Calculated properties

| formula | symmetry | case | functional | remark | result |
|---|---|---|---|---|---|
| YAgCs2Cl6 | No. 225 | +1% (001) biaxial strain | SevenNet-l3i5 (machine-learned potential) | - | volume per atom 32.3 Å^3/atom |
| ordered EuS0.5Te0.5 | No. 123 | - | PET-OMat-S (machine-learned potential) | without LO-TO splitting | top zone-centre optical mode 149 cm^-1 |